DFT (PBE) gives a two-dimensional crystal of ZnSn₃O₄ (lattice fixed to that of CdSn₃O₄) (remark: doubtful) an ionization potential of 5.11 eV.
AM05 gives a two-dimensional crystal of InS (uniaxially strained by +2.4% along a shortest lattice vector) an ionization potential of 6.25 eV.
DFT (PBE) gives a two-dimensional crystal of Sc₂Ge₂Se₅ (+2% equibiaxial in-plane strain) an ionization potential of 5.91 eV.
SCAN predicts that a sheet of MnBi2Te4 has an ionization potential of 4.83 eV.
HSE06@PBE predicts that a two-dimensional crystal of In₂TaNbP₄Cl₄ (remark: doubtful) has an ionization potential of 6.31 eV.
WC predicts that a two-dimensional crystal of Bi₄SSe₂Te₃ (remark: doubtful) has an ionization potential of 5.69 eV.
r2SCAN meta-GGA predicts that a two-dimensional crystal of WMoS₂Te₂ (+2% equibiaxial in-plane strain) has an ionization potential of 5.32 eV.
HSE06@PBE gives a two-dimensional crystal of CdI₂ (+1.5% equibiaxial in-plane strain) an ionization potential of 6.95 eV.
WC gives a two-dimensional crystal of GeBi₂Te₄ (remark: doubtful) an ionization potential of 4.65 eV.
DFT (PBE) gives a two-dimensional crystal of SnS₂ an ionization potential of 6.31 eV.
DFT (PBE) predicts that a two-dimensional crystal of WSeS (uniaxially strained by +1.5% along a shortest lattice vector) (remark: doubtful) has an ionization potential of 5.25 eV.
r2SCAN meta-GGA gives a sheet of WO2 an ionization potential of 6.56 eV.
PBE0@PBE gives a sheet of InGaS2 (+0.5% uniaxial strain along a shortest lattice vector) an ionization potential of 7.18 eV.
DFT-LDA gives a two-dimensional crystal of TlGaSSe (remark: doubtful) an ionization potential of 6.87 eV.
r2SCAN meta-GGA gives a two-dimensional crystal of MoS₂ an ionization potential of 6.11 eV.
HSE06@PBE predicts that a two-dimensional crystal of Sb₃InSe₂Te₄ (remark: doubtful) has an ionization potential of 5.16 eV.
DFT (PBE) gives a sheet of GeSb2Te4 (remark: doubtful) an ionization potential of 4.60 eV.
DFT (PBE) predicts that a two-dimensional crystal of MoSe₂ (uniaxially strained by +0.5% along a shortest lattice vector) has an ionization potential of 5.34 eV.
PBE+D3(BJ) predicts that a two-dimensional crystal of InGaSe₂ (+2% equibiaxial in-plane strain) has an ionization potential of 5.55 eV.
HSE06 hybrid DFT gives a sheet of Sn2Se3S an ionization potential of 6.70 eV.
DFT-LDA predicts that a two-dimensional crystal of BiSbSe₃ has an ionization potential of 5.61 eV.
DFT (PBE) predicts that a two-dimensional crystal of SnO (+1.5% equibiaxial in-plane strain) has an ionization potential of 5.26 eV.
DFT-LDA predicts that a sheet of MoTe2 (+1.6% uniaxial strain in its plane, at right angles to a shortest lattice vector, other dimensions held) has an ionization potential of 5.14 eV.
DFT-LDA predicts that a two-dimensional crystal of CdCl₂ (+3% in-plane uniaxial strain perpendicular to the shortest lattice vector, other dimensions fixed) has an ionization potential of 8.17 eV.